{"compound": "a-InGaZnO₄ obtained at a quenching rate of 3 K ps⁻¹", "system": "O atom (neighbours Zn at 1.84 Å (which has 4 O), Ga at 1.88 Å (5 O), In at 2.14 Å (6 O); 2.32 Å from the defect) at an O vacancy (charge 0; the missing O was bonded to 1 In, 1 Ga and 2 Zn; nearest metals Ga at 1.6 Å, Zn at 1.9 Å, Zn at 2.5 Å, In at 2.5 Å and Ga at 3.5 Å), 1 eV broadening, energy scale calibrated to ZnO's measured peak", "method": "r2SCAN with a full core hole", "remark": "such values missed their lab check; a learned potential made the glass", "oxygen K-edge photoabsorption onset (defined by σ reaching 0.25 Mb) [eV]": 531.58, "normalized first moment of the O K-edge XAS spectrum over 528–548 eV [eV]": 539.02, "E_peak (O K-edge XAS, peak 1 of 4) [eV]": 534.4, "O K-edge absorption peak energy (2nd of 4 peaks) [eV]": 538.0, "O K-edge absorption peak energy (3rd of 4 peaks) [eV]": 540.9, "energy of the 4th of 4 peaks in the oxygen K-edge X-ray absorption spectrum [eV]": 546.5}